formula	symmetry	system	functional	calculated smallest direct gap [eV]
SnPtS3Se	Cm	2D slab, layer count 1	rVV10	1.435
FeSeS	P2_1/c	(0 1 0)-oriented surface, 11.0 Å slab	HSE06	2.067
ordered BaZnSi0.5Sn0.5	P-6m2	(11-20)-oriented surface, 4.5 Å slab	HSE06	0.961
ordered In0.8Al0.2Sb	I-4m2	(1 0 0)-oriented surface, 4.6 Å slab	HISS	1.810